r2SCAN shifted to the HSE06 gap gives RbKCdSn in #38 a computed absorption threshold measured from the band-gap energy of 0.37 eV, a direct absorption edge (α = 10 μm⁻¹) of 1.60 eV, a direct absorption coefficient at 589 nm of 47 per μm and an ideal PCE at 0.5 μm absorber thickness (direct transitions only) of 6.8 %.
r2SCAN gives Ti2PdCuGa2 in #187 a n(Ga 4s) per atom summed over filled states of 1.2, a DOS-weighted average of E − EF over occupied Ga 4s states of -7.00 eV, a n(Ga 4p) per atom summed over filled states of 2.7 and a DOS-weighted average of E − EF over occupied Ga 4p states of -3.00 eV.